{"compound": "defect complex of an oxygen vacancy and an added nitrogen atom near the a-Al2O3/a-InGaZn4O7 heterointerface", "system": "0.7 Å into the a-Al2O3 from interface 1", "method": "DFT-HSE06", "remark": "one site in one model; includes a wider rearrangement of the stack; a lower structure may be missing; not checked against measurements", "binding energy (positive if bound) relative to a free N atom (Fermi level at the VBM of amorphous InGaZn4O7) [eV]": -0.36, "binding energy (positive if bound) relative to a free N atom (Fermi level at mid-gap of amorphous InGaZn4O7) [eV]": 1.68, "binding energy (positive if bound) relative to a free N atom (Fermi level at the CBM of amorphous InGaZn4O7) [eV]": 4.40}
{"compound": "defect complex of an oxygen vacancy and an added nitrogen atom near the a-HfO2/a-In3GaZn2O8 heterointerface", "system": "6.4 Å into the a-In3GaZn2O8 from interface 1", "method": "HISS", "remark": "one site in one model; not checked against measurements", "binding energy (positive if bound) relative to a free N atom (charge 0 before and after) [eV]": 3.52}
{"compound": "defect complex of an oxygen vacancy and an added nitrogen atom near the a-Al2O3/a-InGaZnO4 heterointerface", "system": "1.5 Å into the a-InGaZnO4 from interface 1", "method": "HISS", "remark": "one site in one model; a nearby site is lower; a lower state of another sort isn't counted; a lower structure may be missing; not checked against measurements", "binding energy (positive if bound) relative to a free N atom (charge +2 before and after) [eV]": 2.79}
{"compound": "an O vacancy with added N near the interface of amorphous SiO2 on amorphous InGaZnO4", "system": "0.3 Å into the amorphous SiO2 from interface 1", "method": "DFT-HSE06", "remark": "one site in one model; not checked against measurements", "binding energy (positive if bound) relative to a free N atom (charge 0 before and after) [eV]": 4.91}
{"compound": "defect complex of an oxygen vacancy and an added nitrogen atom near the a-HfO2/a-InGaZn4O7 heterointerface", "system": "6.7 Å into the a-InGaZn4O7 from interface 1", "method": "HISS", "remark": "one site in one model; not checked against measurements", "binding energy (positive if bound) relative to a free N atom (charge 0 before and after) [eV]": 4.03}
{"compound": "defect complex of an oxygen vacancy and an added nitrogen atom near the a-HfO2/a-In2O3 heterointerface", "system": "1.3 Å into the a-In2O3 from interface 1", "method": "DFT-HSE06", "remark": "one site in one model; not checked against measurements", "binding energy (positive if bound) relative to a free N atom (charge 0 before and after) [eV]": 3.58}
{"compound": "defect complex of an oxygen vacancy and an added nitrogen atom near the a-Al2O3/a-InGa3Zn2O8 heterointerface", "system": "2.6 Å into the a-InGa3Zn2O8 from interface 1", "method": "HISS", "remark": "one site in one model; not checked against measurements", "binding energy (positive if bound) relative to a free N atom (charge +1 before and after) [eV]": 4.70, "binding energy (positive if bound) relative to a free N atom (charge 0 before and after) [eV]": 4.08, "binding energy (positive if bound) relative to a free N atom (Fermi level at the CBM of amorphous InGa3Zn2O8) [eV]": 5.15}
{"compound": "O vacancy–N complex near the amorphous Al2O3/bixbyite In2O3(001) interface", "system": "in the bixbyite In2O3 region, d = 4.7 Å from interface 1", "method": "HISS", "remark": "one site in one model; not checked against measurements", "binding energy (positive if bound) relative to a free N atom (charge +2 before and after) [eV]": 1.58, "binding energy (positive if bound) relative to a free N atom (charge +1 before and after) [eV]": 2.56, "binding energy (positive if bound) relative to a free N atom (charge 0 before and after) [eV]": 4.07, "binding energy (positive if bound) relative to a free N atom (Fermi level at the VBM of bixbyite In2O3) [eV]": 3.41, "binding energy (positive if bound) relative to a free N atom (Fermi level at mid-gap of bixbyite In2O3) [eV]": 1.64, "binding energy (positive if bound) relative to a free N atom (Fermi level at the CBM of bixbyite In2O3) [eV]": 5.12}